B-Nb2O5 [C2/c], interstitial H by r2SCAN → Bader charge of the H atom (defect charge +1) 0.63 e
4H-SiC [P63mc], interstitial H by r2SCAN → Bader charge of the H atom (defect charge +1) 0.16 e, Bader charge of the H atom (defect charge -1) -0.74 e
wurtzite ZnO [P63mc], H on O's site by r2SCAN → Bader charge of the H atom (defect charge +1) -0.50 e
zirconium(IV) silicate [I4_1/amd, tetragonal], hydrogen substituting for oxygen (HO) by r2SCAN (remark: this charge state isn't settled) → Bader charge of the H atom (defect charge -2) -0.55 e, Bader charge of the H atom (defect charge -3) -0.60 e
H interstitial in an Mo(110)/amorphous Al2O3/Mo(110) stack, 2.7 Å into the electrode, measured from interface 1, 8.9×10¹³/cm² by HSE06 (remark: one site in one model) → Bader charge of the H atom -0.55 e
cubic strontium titanium trioxide [Pm-3m, cubic], hydrogen substituting for oxygen (HO) by r2SCAN → Bader charge of the H atom (defect charge +1) -0.66 e
interstitial H in a stack of monoclinic HfO2(001) between TaN(001) electrodes, 3.3 Å inside the electrode from interface 1, 7.5×10¹³ per cm² by HSE06 (remark: one site in one model; unstable Bader basins) → Bader charge of the H atom -0.52 e
tetragonal zirconium(IV) oxide, hydrogen substituting for oxygen (HO) by r2SCAN (remark: this charge state isn't settled) → Bader charge of the H atom (defect charge +3) 0.58 e, Bader charge of the H atom (defect charge +1) -0.62 e, Bader charge of the H atom (defect charge -1) -0.61 e, Bader charge of the H atom (defect charge -3) -0.62 e
bromellite (beryllium monoxide), hydrogen in an interstitial position (H_i) by r2SCAN → Bader charge of the H atom (defect charge +1) 0.57 e, Bader charge of the H atom (defect charge -1) -0.84 e
H_i in an amorphous-SiO2 stack bounded by Mo(110) electrodes, with 1.8 more O atoms per nm², 3.8 Å into the electrode, measured from interface 1, 8.9×10¹³/cm² by HSE06 (remark: one site in one model) → Bader charge of the H atom -0.54 e